Computed values

Ca2BCN in Cm by a fit to the RPA's screening (on r2SCAN's bands) => inverse range of the screening 1.34 Å⁻¹
AlSbBr6 in Cm by a fit to the RPA's screening (on r2SCAN's bands) => inverse range of the screening 1.14 Å⁻¹
BaAgAs in P63/mmc by a fit to the RPA's screening (on r2SCAN's bands) => inverse range of the screening 1.23 Å⁻¹
KClO4·H2O in P1 by a fit to the RPA's screening (on r2SCAN's bands) => inverse range of the screening 1.44 Å⁻¹